DFT results

crystal & symmetry & case & theory & remark & result \\
\hline
ordered Mg0.5Cd0.5Te & P-4m2 & -1.2% uniaxial deformation along [001] & PBE+D3(BJ) & - & lowest zone-center optical phonon frequency (negative if imaginary) 37.02 cm-1 \\
ZrN & P6_3/mmc & -4.5% biaxial strain parallel to (0001) & PET-OMat-S (machine-learned potential) & - & lowest zone-center optical phonon frequency (negative if imaginary) 175.6 cm-1 \\
BaFI & F-43m & under an applied pressure of 4 GPa & PBE & - & lowest zone-center optical phonon frequency (negative if imaginary) 11.56 cm-1 \\
HfSSe & P3m1 & +1.5% biaxial strain parallel to (0001) & PBE+D3(BJ) & - & lowest zone-center optical phonon frequency (negative if imaginary) 111.0 cm-1 \\
Se & P3_121 & -1% uniaxial deformation along [0001] & optB88-vdW & - & lowest zone-center optical phonon frequency (negative if imaginary) 115.2 cm-1 \\
CaMg5SnGeO2 & Amm2 & - & MACE-MPA-0 (machine-learned potential) & - & lowest zone-center optical phonon frequency (negative if imaginary) 71.55 cm-1 \\
high-temperature cubic Ni3Sn & - & - & PBEsol & - & lowest zone-center optical phonon frequency (negative if imaginary) 165.5 cm-1 \\
ScAlN2 & P3m1 & - & PBE & - & lowest zone-center optical phonon frequency (negative if imaginary) 202.9 cm-1; mean electronic dielectric constant ε_∞ 5.858 \\
Nd2Au2GaBi & P-6m2 & - & PET-OMat-S (machine-learned potential) & - & lowest zone-center optical phonon frequency (negative if imaginary) -74.56 cm-1 \\
Pb2SeTe & P4/mmm & +1.5% uniaxial strain along [110], other dimensions held & PET-OMAD-S (machine-learned potential) & - & lowest zone-center optical phonon frequency (negative if imaginary) -46.21 cm-1 \\
MgLi2SiO4 & P-3m1 & - & SevenNet-0 (machine-learned potential) & - & lowest zone-center optical phonon frequency (negative if imaginary) -210.7 cm-1 \\
Na4BN2Cl & P4/mmm & - & PBEsol & - & lowest zone-center optical phonon frequency (negative if imaginary) 91.00 cm-1 \\
hexagonal NiSe & P6_3/mmc & under an applied pressure of 7.5 GPa & PET-OMat-S (machine-learned potential) & - & lowest zone-center optical phonon frequency (negative if imaginary) 121.7 cm-1 \\
NaAgH2O2 & Pma2 & - & PBEsol & - & lowest zone-center optical phonon frequency (negative if imaginary) 23.47 cm-1; mean electronic dielectric constant ε_∞ 4.009; n_∞ (orientational average) 2.002 \\
BiAl3O6 & R3 & - & SevenNet-0 (machine-learned potential) & - & lowest zone-center optical phonon frequency (negative if imaginary) 118.2 cm-1 \\
V2O5 & R-3m & - & PBEsol & doubtful: it relaxed to a cell whose proportions differ from the given one's by over 8% & lowest zone-center optical phonon frequency (negative if imaginary) -62.81 cm-1 \\
VS2 & - & two-dimensional (2D) nanosheet & PBEsol & - & lowest zone-center optical phonon frequency (negative if imaginary) 207.6 cm-1 \\
RbYTe2 & P6_3/mmc & - & PBE & - & lowest zone-center optical phonon frequency (negative if imaginary) 27.95 cm-1 \\
cubic double perovskite Sr2ZnWO6 & - & - & PBE & - & lowest zone-center optical phonon frequency (negative if imaginary) -139.3 cm-1 \\
α-GeTe & R3m & +0.8% biaxial strain parallel to (11-20) & r2SCAN & - & lowest zone-center optical phonon frequency (negative if imaginary) 104.3 cm-1 \\
Sb2S3 & Pnma & uniaxial [010] strain of +1.5%, laterally clamped & PBE+D3(BJ) & - & lowest zone-center optical phonon frequency (negative if imaginary) 22.44 cm-1 \\
delta-TiH2 & - & +1.2% uniaxial deformation along [111] & r2SCAN & - & lowest zone-center optical phonon frequency (negative if imaginary) 1065 cm-1 \\
InPbSe & R-3m & - & LDA & doubtful: it relaxed to a cell whose proportions differ from the given one's by over 8% & lowest zone-center optical phonon frequency (negative if imaginary) 21.66 cm-1 \\
CdZnO2 & R3m & +1% biaxial strain in the (0001) plane & PBEsol & - & lowest zone-center optical phonon frequency (negative if imaginary) 47.66 cm-1 \\